Q: What does GLLB-SC give for monoclinic GeSi5N8 (space group Pm) (+1.5% equibiaxial strain in (001))?
A: The directionally averaged hole effective mass (harmonic mean) is 1.231 m₀.

Task: estimate the GGA-PBE result for monoclinic HgZn3SeSTe2 (space group Cm).
Answer: directionally averaged hole effective mass (harmonic mean) 0.108 m₀, G_H 20.85 GPa, aggregate Young's modulus Y (VRH) 54.51 GPa, ν_VRH 0.307 and speed of sound (longitudinal, polycrystalline) 3.587 km/s

Q: What does r²SCAN give for tetragonal HfGeO4 (space group I-4m2)?
A: The directionally averaged hole effective mass (harmonic mean) is 3.737 m₀.

Q: What does LAK give for orthorhombic molybdenum chromium oxide MoCrO6 (space group Amm2) (-1.5% equibiaxial strain in (001))?
A: The directionally averaged hole effective mass (harmonic mean) is 1.542 m₀.

Task: estimate the PBEsol+D3(BJ) result for monoclinic sodium magnesium lanthanum phosphide NaMg4LaP4 (space group P2/m).
Answer: directionally averaged hole effective mass (harmonic mean) 0.358 m₀

Q: What does GGA-PBEsol give for cubic Hf-Au-Al compound HfAuAl (space group F-43m) (remark: doubtful)?
A: The directionally averaged hole effective mass (harmonic mean) is 0.256 m₀.

Task: estimate the GGA-PBEsol result for monoclinic In2BAl3N6 (space group Cm).
Answer: directionally averaged hole effective mass (harmonic mean) 0.620 m₀

Q: What does GGA-PBE give for orthorhombic yttrium indium aluminum nitride Y2In2AlN5 (space group Imm2) (remark: doubtful)?
A: The directionally averaged hole effective mass (harmonic mean) is 0.559 m₀.

Task: estimate the GGA-PBEsol result for cubic Mg4TeSe3 (space group P-43m).
Answer: directionally averaged hole effective mass (harmonic mean) 0.462 m₀

Q: What does r2SCAN+rVV10 give for phenacite-type Ge3N4 (remark: doubtful)?
A: The directionally averaged hole effective mass (harmonic mean) is 6.181 m₀.

Task: estimate the GGA-PBE result for CdMnTe2 (space group P-4m2) (remark: doubtful).
Answer: directionally averaged hole effective mass (harmonic mean) 0.895 m₀

Task: estimate the mBJ result for monoclinic lead zirconium titanium oxide Pb2ZrTiO6 (space group Cm).
Answer: directionally averaged hole effective mass (harmonic mean) 0.671 m₀